Computed values

| Formula | Space group | Case | experimental value | Theory | Remark | Result |
|---|---|---|---|---|---|---|
| manganese aluminum germanide | I4mm | - | - | HISS | - | softest optical mode frequency at q = 0 (negative if unstable) 220.5 cm⁻¹ |
| Ga₂InNSb₂ | Cm | - | - | PBEsol | - | compression modulus 64 GPa |
| In₂SSe | Pmn2₁ | - | - | r2SCAN+D3(BJ) | - | theoretical band gap 1.3 eV |
| LuO₃Sb | R3m | - | - | MACE-MPA-0 (machine-learned potential) | - | compression modulus 85 GPa |
| Bi₂CsF₈Rb | C2 | - | - | PBEsol | doubtful | hole effective mass (harmonic mean over directions) 2.217 m0 |
| Cu2CdSnS2Te2 | Fmm2 | at 2 GPa | - | r2SCAN | - | softest optical mode frequency at q = 0 (negative if unstable) 43.08 cm⁻¹ |
| germylene | P4₃2₁2 | - | - | BEEF-vdW | - | mean atomic volume 15 Å^3/atom |
| wurtzite AlP | P63mc | - | AlP (zincblende, F-43m): band gap = 2.45 eV (298 K, indirect) | HSE06 | - | theoretical band gap 2.7 eV |
| BaPb₂ | P-3m1 | - | - | LDA | - | mean atomic volume 35 Å^3/atom |
| C₃GeSi₅Sn₃ | Cm | +3% biaxial strain in the (001) plane | - | r2SCAN | - | lattice parameter a 6.620 Å; b-axis length 11.47 Å; lattice parameter c 6.459 Å; density 4.362 g/cc; mean distance to the closest neighbouring atom 2.128 Å; min. C–1NN distance 1.897 Å |
| Fe2Pd3Au | P4/mmm | - | - | SevenNet-l3i5 (machine-learned potential) | - | compression modulus 188 GPa |
| AlBeInSe₃Te | P1 | at 3 GPa | - | r2SCAN | without LO-TO splitting | highest phonon wavenumber at q = 0 (without LO–TO splitting) 490 cm⁻¹ |